formula  symmetry  system  method  remark  result
cubic HgMg3S4  P-43m  -  PBEsol  -  electron band mass 0.20 m_e
orthorhombic Ba3Ca  Cmmm  -  r2SCAN  -  crystal density 3.183 g/cc; average nearest-neighbour interatomic distance 4.135 Å; a 5.144 Å; b lattice parameter 6.770 Å; unit-cell parameter c 13.54 Å; average distance from the Ca site to its 8 nearest neighbors 4.174 Å
orthorhombic HgTe (mercury(II) telluride)  Pnma  -  PET-OMat-S+D3(BJ) (machine-learned potential)  -  ω_max(Γ) of the simulation cell 146.8 cm⁻¹
trigonal AgAl3Cu2  P-3m1  -  PET-MAD-S 1.6 (machine-learned potential)  -  E_f -0.1 eV/atom
monoclinic SeTe7TiZr3  Pm  -  HSE06+D3(BJ)  -  E_f -1.0 eV/atom
cubic AlMgPd2  Fm-3m  -  PET-OMAD-S (machine-learned potential)  -  E_f -0.8 eV/atom
SnSi2Ge2  Cm  -  r2SCAN  -  a 13.49 Å; b lattice parameter 4.060 Å; unit-cell parameter c 9.955 Å; crystal density 4.472 g/cc; average nearest-neighbour interatomic distance 2.438 Å; lattice parameter β (conventional cell) 119.3 °
orthorhombic Ge2Si  Imm2  -  optB88-vdW  -  E_f 0.0 eV/atom
LaLuS3  Cmcm  -  r2SCAN  -  crystal density 5.761 g/cc; average nearest-neighbour interatomic distance 2.692 Å; a 3.921 Å; b lattice parameter 12.63 Å; unit-cell parameter c 9.545 Å; average distance from the Lu site to its 6 nearest neighbors 2.670 Å
tetragonal CuMo2  I4/mmm  -  PBEsol  -  E_f 0.3 eV/atom
trigonal Ag2LaSn2Sr  P-3m1  constrained to the SrLaAg2Ge2 lattice  HSE06  doubtful: it relaxed to a cell whose proportions differ from the given one's by over 8%  theoretical band gap 0.0 eV
monoclinic Ag2FeInO4  C2/m  -  HSE06  -  E_f -1.1 eV/atom
cubic AgNi4Zr  F-43m  -  HSE06  -  near-Fermi-level density of states (DOS, window half-width ≈ 0.2 eV) 0.388 states/eV per atom
rhombohedral K4Sb2Zn  R-3m  -  PBEsol  -  electron band mass 0.23 m_e
rhombohedral GaNb2P  R-3m  -  PBEsol  -  atomic volume 17 Å³/atom
orthorhombic CdHfMg5O8  Immm  -  r2SCAN  -  crystal density 5.400 g/cc; average nearest-neighbour interatomic distance 2.115 Å; a 6.122 Å; b lattice parameter 6.224 Å; unit-cell parameter c 8.721 Å; average bond length from Mg to its 6 closest atoms 2.166 Å
rhombohedral CCdHf2  R3m  -  PBEsol  without LO-TO splitting  top zone-centre optical mode 613 cm⁻¹
tetragonal NiSnZr4  I422  constrained to the Zr4NiGe lattice  PBEsol  -  ρλ along the c-axis 14.76 10⁻¹⁶ Ω m²
Ga2I3Br  C2  -  rVV10  -  mean shortest distance from I to any other atom 2.622 Å; mean shortest distance from Br to any other atom 2.561 Å
trigonal Ba3CaTa2O9 (barium calcium tantalate)  P-3m1  under +4.5% shear between [1-100] and [11-20]  PBEsol  without LO-TO splitting  top zone-centre optical mode 827 cm⁻¹
monoclinic Al2As2Ga2SeSn  C2  -  r2SCAN0  -  alloy formation enthalpy from the I-42m parent compounds Ga4SnAs2Se and Al4SnAs2Se -0.622 meV/atom
trigonal Hg2PdY3  P-3m1  -  OFR2  -  near-Fermi-level density of states (DOS, window half-width ≈ 0.2 eV) 0.523 states/eV per atom
rhombohedral Ca4ClIN2  R-3m  biaxially strained by -2.4% in the (11-20) plane  PBEsol  -  atomic volume 20 Å³/atom
beta-indium(II) selenide  P6_3/mmc  uniaxial ε_[1-100] = +2%, ε_⊥ = 0  r2SCAN+D3(BJ)  -  frequency of the lowest Γ-point optical mode (negative values denote imaginary frequencies) 15.51 cm⁻¹
rhombohedral Br6LuNa3  R3  -  PET-MAD-S 1.6+D3(BJ) (machine-learned potential)  -  C44 11.36 GPa; Voigt-Reuss-Hill Poisson ratio ν_VRH 0.313; aggregate compressional wave velocity V_P 2.831 km/s; isotropic aggregate V_S 1.478 km/s; Debye temperature from elastic constants 159.7 K
beta-Y2Si2O7  C2/m  -1% biaxial strain in the (001) plane  r2SCAN  -  strain energy E_s 1.767 meV/atom; mean in-plane stress σ_∥ (positive = tensile) -2.184 GPa
orthorhombic BaOPb2Sb2Sr  Imm2  -  PBEsol  -  atomic volume 30 Å³/atom
monoclinic Ag2Ba2S5SeY2  Cm  -  MACE-MPA-0 (machine-learned potential)  -  atomic volume 26 Å³/atom
triclinic Ge4P4Ru  P1  biaxially strained by +1.5% in the (001) plane  HSE06  -  a 5.142 Å; b lattice parameter 5.852 Å; unit-cell parameter c 6.298 Å; crystal density 5.175 g/cc; average nearest-neighbour interatomic distance 2.351 Å; distance from phosphorus to the closest atom in its first coordination shell 2.312 Å
rhombohedral S2Sc3  R-3m  uniaxial ε_[0001] = +2.4%, ε_⊥ = 0  PBEsol  -  ρλ along the c-axis 16.16 10⁻¹⁶ Ω m²; strain energy E_s 5.151 meV/atom; uniaxial stress (+ tensile, − compressive) 3.564 GPa
trigonal Al6AsP2Sb3  P3m1  -  PBEsol  -  frequency of the lowest Γ-point optical mode (negative values denote imaginary frequencies) 35.46 cm⁻¹; direction-averaged lattice contribution to the thermal conductivity at 300 K 17.00 W/m-K; κ_L (⊥ c, 300 K) 20.73 W/m-K; mean phonon thermal conductivity κ_ph at 300 K, excluding phonon-isotope scattering 17.14 W/m-K
tetragonal HfMoRhZr  P4mm  -  r2SCAN  -  atomic volume 18 Å³/atom